PBEsol (partly with r2SCAN force constants) + T-matrix and Boltzmann transport predicts that Be at the Si position in beta-silicon nitride (q = -2, defect density 1×10²⁰ cm⁻³, without phonon-carrier scattering, orientational average) (remark: the same calculation in r2SCAN missed its lab check on dopants that give free carriers; the defect's scattering is probably a little low; the change in the bonds probably reaches beyond the atoms calculated; this method makes the pure crystal's conductivity far too high) has a 1/κ_defective − 1/κ_pristine at 300 K of 1.5 m K/kW.